With r2SCAN+rVV10, we obtain for a (100) slab of monoclinic Sn16(AsF3)(BF4)7F25 (No. 8) a specific surface energy of 0.2 J m-2. Calculations on a (0001) slab of tetradymite-type Hf2PTe2 with r2SCAN+D4 yield a specific surface energy of 0.1 J m-2. Calculations on a (103) slab of orthorhombic HfWRe (No. 74) with DFT-r2SCAN yield a specific surface energy of 3.2 J m-2. With DFT-r2SCAN, we obtain for the (11-1) surface of TmMoO4 (C2/c) a specific surface energy of 1.2 J m-2. Calculations on a (115) slab of orthorhombic V5GeSi2 (No. 69) with DFT-r2SCAN yield a specific surface energy of 2.4 J m-2. Calculations on the (01-15) surface of Li3Al2 (R-3m) with DFT-r2SCAN yield a specific surface energy of 0.9 J m-2. Calculations on a (11-1) slab of monoclinic Zr2Fe3Ni4 (No. 12) with DFT-r2SCAN yield a specific surface energy of 2.3 J m-2. With DFT-r2SCAN, we obtain for the (01-18) surface of Ba3Mn2O8 (R-3m) a specific surface energy of 0.6 J m-2. Calculations on a (10-14) slab of rhombohedral Sr2CuO2Br (No. 166) with r2SCAN+rVV10 yield a specific surface energy of 0.6 J m-2. Calculations on a (101) slab of orthorhombic Bi2MgO5 (No. 61) with DFT-r2SCAN yield a specific surface energy of 0.8 J m-2. Calculations on a (101) slab of tetragonal SrZnBi2 (No. 139) with DFT-PBEsol yield a specific surface energy of 0.5 J m-2. With r2SCAN+rVV10, we obtain for a (101) slab of orthorhombic BaCdSb2 (No. 62) a specific surface energy of 0.7 J m-2. With r2SCAN+rVV10, we obtain for a (100) slab of monoclinic Ag2SiS3 (No. 14) a specific surface energy of 0.5 J m-2. With DFT-r2SCAN, we obtain for the (011) surface of SrPdCu (Imma) a specific surface energy of 0.8 J m-2. With DFT-r2SCAN, we obtain for a (310) slab of cubic LiSc3O4 (No. 221) a specific surface energy of 1.5 J m-2. Calculations on a (120) slab of tetragonal TiOF (No. 84) with DFT-r2SCAN yield a specific surface energy of 0.7 J m-2. Calculations on the (211) surface of CsCl-type LaAg (Pm-3m) with DFT-r2SCAN yield a specific surface energy of 0.9 J m-2. With DFT-r2SCAN, we obtain for the (210) surface of B20 RhGe (P213) a specific surface energy of 1.4 J m-2. With DFT-r2SCAN, we obtain for a (100) slab of monoclinic Nb2As4O15 (No. 4) a specific surface energy of 0.7 J m-2. Calculations on a (111) slab of orthorhombic UFeAl (No. 38) with DFT-r2SCAN yield a specific surface energy of 1.7 J m-2. Calculations on a (001) slab of monoclinic In3AsSe3 (No. 8) with r2SCAN+rVV10 (remark: may be polar) yield a specific surface energy of 0.6 J m-2. Calculations on the (11-1) surface of Fe5Sn (C2/m) with DFT-r2SCAN yield a specific surface energy of 2.0 J m-2. With r2SCAN+rVV10, we obtain for a (001) slab of monoclinic Sc4GeTe4 (No. 12) a specific surface energy of 0.4 J m-2. Calculations on a (001) slab of PbFCl-type CaBrF with DFT-r2SCAN yield a specific surface energy of 0.0 J m-2.